DFT results

| compound | symmetry | system | method | remark | result |
|---|---|---|---|---|---|
| Ti4SnS10 (titanium tin sulfide) | C2/m | lattice fixed to that of Hf4SnS10 | rev-vdW-DF2 | - | directional harmonic mean hole mass ⟨1/mh*⟩⁻¹ 0.901 m₀ |
| ordered Fe2Si1.5Ge1.5 | C222 | - | r2SCAN meta-GGA | doubtful: the gap is so narrow that the bands may be inverted | directional harmonic mean hole mass ⟨1/mh*⟩⁻¹ 0.385 m₀ |
| β-CuCNS | P6_3mc | - | DFT (PBEsol) | - | directional harmonic mean hole mass ⟨1/mh*⟩⁻¹ 0.717 m₀ |
| C6Br4O6Ru2 | C2/m | +3.6% shear strain between [100] and [010] | rVV10 | doubtful | directional harmonic mean hole mass ⟨1/mh*⟩⁻¹ 5.486 m₀ |
| C8H26Al2N4 | P-1 | - | r²SCAN+D3(BJ) | doubtful: the cell isn't fully relaxed | directional harmonic mean hole mass ⟨1/mh*⟩⁻¹ 2.952 m₀ |
| ScBi2FeO6 (scandium bismuth iron oxide) | R-3 | - | vdW-DF-C09 | doubtful | directional harmonic mean hole mass ⟨1/mh*⟩⁻¹ 1.743 m₀ |
| Ruddlesden–Popper Ta2SrK2O7 | - | - | DFT-LDA | - | directional harmonic mean hole mass ⟨1/mh*⟩⁻¹ 1.732 m₀ |
| InAlO3 (indium aluminum oxide) | R3c | ε_biax = -1% in the (0001) plane | DFT (PBEsol) | - | directional harmonic mean hole mass ⟨1/mh*⟩⁻¹ 2.307 m₀; elastic strain energy 3.006 meV atom⁻¹; mean in-plane stress (negative in compression) -4.778 GPa |